Computed values

With HSE06 ΔSCF on r2SCAN geometries, we obtain for an O atom (of a hydroxyl; neighbours Zn at 1.96 Å (which has 5 O), Ga at 2.07 Å (4 O), Zn at 2.09 Å (4 O); H at 0.995 Å; 1.0 Å from the defect) at interstitial H (charge -1; as a hydroxyl; nearest metals Zn at 2.4 Å, In at 2.6 Å, Ga at 2.6 Å, Ga at 2.6 Å and Zn at 2.7 Å) in amorphous 1:3:6 indium-gallium-zinc oxide (remark: a learned potential made the glass; metals trap two of the electrons, and in HSE06 such forms are almost never as stable as charge +1; without the cell's charged background, about 0.2 eV higher per unit of positive charge) an O 1s chemical shift in binding energy, referenced to the average of all O sites in the defect-free film of 0.84 eV.

With LAK ΔSCF on r2SCAN geometries, we obtain for an O atom (of a hydroxyl; neighbours In at 2.23 Å (which has 5 O), In at 2.23 Å (5 O), In at 2.27 Å (6 O); H at 0.988 Å; 0.99 Å from the defect) at interstitial H (charge +1; as a hydroxyl; nearest metals In at 2.6 Å, In at 2.8 Å, In at 2.9 Å, In at 2.9 Å and In at 3.1 Å) in amorphous In-Zn mixed oxide with a molar In-to-Zn ratio of 5:1 (remark: a learned potential made the glass; without the cell's charged background, about 0.2 eV higher per unit of positive charge) an O 1s chemical shift in binding energy, referenced to the average of all O sites in the defect-free film of 2.08 eV.

With LAK ΔSCF on r2SCAN geometries, we obtain for an O atom (neighbours Zn at 1.97 Å (which has 4 O), In at 2.08 Å (4 O), In at 2.16 Å (5 O), In at 2.55 Å (6 O); 3.02 Å from the defect) at interstitial H (charge -1; as H on metal; nearest metals Zn at 1.7 Å, In at 2.0 Å, Zn at 2.7 Å, In at 2.8 Å and Zn at 2.9 Å) in amorphous In-Zn mixed oxide with a molar In-to-Zn ratio of 1:2 (remark: not checked against measurements; a learned potential made the glass; usually not the lowest form at this charge; includes a lasting rearrangement of the glass; without the cell's charged background, about 0.2 eV higher per unit of positive charge) an O 1s chemical shift in binding energy, referenced to the average of all O sites in the defect-free film of 0.48 eV.

With HSE06 ΔSCF on r2SCAN geometries, we obtain for an O atom (neighbours Ga at 1.91 Å (which has 4 O), Ga at 2.12 Å (4 O), In at 2.15 Å (5 O), In at 2.57 Å (6 O); 2.4 Å from the defect) at an O vacancy (charge 0; the missing O was bonded to 2 In and 2 Ga; nearest metals In at 1.9 Å, Ga at 1.9 Å, Ga at 2.4 Å, In at 2.4 Å and In at 3.6 Å) in amorphous 2:3:1 indium-gallium-zinc oxide (remark: not checked against measurements; a learned potential made the glass) an O 1s chemical shift in binding energy, referenced to the average of all O sites in the defect-free film of 0.22 eV.

Calculations on an O atom (bonded to 1 Mg at 2.06 Å and 3 Zr at 2.10 to 2.30 Å; bonded to the added Mg; 4.4 Å into the monoclinic ZrO2(010) from the electrode's outer plane) at Mg on Zr's site (3.2 Å into the monoclinic ZrO2(010) from the electrode's outer plane) in a stack of (010)-oriented monoclinic ZrO₂ between two (001)-oriented TiN electrodes with O added at an areal density of 5.5 nm⁻² with PBEsol ΔSCF on r2SCAN geometries (remark: atoms' shifts narrowly missed their lab check; one small model of the interface; includes a wider rearrangement of the stack; the shift's zero is unsure by a few tenths of an eV) yield an O 1s binding energy shift referenced to the average in defect-free monoclinic ZrO₂(010) at 3–5.5 Å from the metal of 0.13 eV, an O 1s initial-state BE shift relative to the average for atoms between 3 and 5.5 Å from the metal in pristine monoclinic ZrO₂(010) of -0.07 eV and a total minus initial-state O 1s binding-energy shift, both referenced to the average 3–5.5 Å from the metal in monoclinic ZrO₂(010) without the defect of 0.20 eV.

With r2SCAN ΔSCF on r2SCAN+rVV10 geometries, we obtain for an O atom (in C6H18N3O3Ti; bonded to 2 O) of the adsorbed product of the step O-Ti(NMe2)3* + O3 → O-Ti(NMe2)2(NMeCH2-OOOH)* (earlier: Ti(NMe2)4 binds at O-H and loses NMe2 as HNMe2) on hydroxylated (001) surface of anatase TiO₂ with 4.7 terminal OH groups per nm² (coverage 0.78 per nm²) (remark: not checked against measurements; the real surface's full reconstruction is left out; the product may have lower forms; less sure, as electrons probably drifted into a level that the hole pulls down) a ΔBE O 1s (ref. O bonded to 2 O in gas-phase O₃) of -7.19 eV and an O 1s CLS, final-state (screening) term, relative to O bonded to 2 O in gaseous O₃ of -2.92 eV.

Calculations on an O atom (bonded to 4 Hf at 2.03 to 2.81 Å; 3.4 Å from the defect's centre; 4.5 Å into the amorphous HfO2 from the electrode's outer plane) at N on O's site (1.6 Å into the amorphous HfO2 from the electrode's outer plane) in a stack of amorphous HfO₂ sandwiched between Ti₃AlC(001) electrodes with PBEsol ΔSCF on r2SCAN geometries (remark: atoms' shifts narrowly missed their lab check; one small model of the interface; the stack's own moments are left out) yield a XPS binding-energy shift of O 1s from the same atom's defect-free value of -0.10 eV, a ΔE_B^initial(O 1s) vs. the same atom without the defect of -0.11 eV and an O 1s ΔBE, final-state part (with defect minus without, same atom) of 0.01 eV.

Calculations on an O atom (neighbours In at 2.15 Å (which has 6 O), In at 2.15 Å (6 O), In at 2.18 Å (5 O), In at 2.19 Å (5 O); 2.98 Å from the defect) at an O vacancy holding one H (charge +1; as H on metal; the missing O was bonded to 2 In and 2 Zn; nearest metals Zn at 2.0 Å, In at 2.3 Å, In at 2.3 Å, Zn at 3.0 Å and Zn at 3.1 Å) in amorphous 2:1:3 indium-gallium-zinc oxide with LAK ΔSCF on r2SCAN geometries (remark: not checked against measurements; a learned potential made the glass; without the cell's charged background, about 0.2 eV higher per unit of positive charge) yield an O 1s chemical shift in binding energy, referenced to the average of all O sites in the defect-free film of 0.39 eV.